Task: estimate the ωB97X-D3(BJ) result for the reactant complex of the gas-phase ligand exchange TiCpCl3 + Zn(C2H5)2 → Ti(C2H5)CpCl2 + Zn(C2H5)Cl (multiplicity: singlet).
Answer: Ti-Cl distance (bond that the reaction breaks) 2.22 Å, Ti-Cl Mayer bond order (bond that the reaction breaks) 1.07, Zn-C distance (bond that the reaction breaks) 1.97 Å, Zn-C Mayer bond order (bond that the reaction breaks) 0.95, Ti-C distance (bond that the reaction forms) 4.11 Å and Ti-C Mayer bond order (bond that the reaction forms) 0.00

Task: estimate the ωB97X-D3(BJ) result for the reactant complex of the gas-phase ligand exchange TiHCpCl2 + AlH3 → TiH2CpCl + AlH2Cl (multiplicity: singlet).
Answer: Ti-Cl distance (bond that the reaction breaks) 2.24 Å, Ti-Cl Mayer bond order (bond that the reaction breaks) 1.15, Al-H distance (bond that the reaction breaks) 1.69 Å, Al-H Mayer bond order (bond that the reaction breaks) 0.48, Ti-H distance (bond that the reaction forms) 1.82 Å and Ti-H Mayer bond order (bond that the reaction forms) 0.46

Q: What does ωB97X-D3(BJ) give for the ligand-exchange pathway from Ti(CH3)Cl3 + SiH(CH3)3 to TiH(CH3)Cl2 + SiCl(CH3)3 in the gas phase?
A: The Ti-Cl distance (reacting bond in the first reactant) is 2.17 Å, the Ti-Cl Mayer bond order (reacting bond in the first reactant) is 1.15, the Hirshfeld charge on the Ti in the first reactant is 0.45 e, the Si-H distance (reacting bond in the second reactant) is 1.49 Å, the Si-H Mayer bond order (reacting bond in the second reactant) is 0.94 and the Hirshfeld charge on the Si in the second reactant is 0.36 e.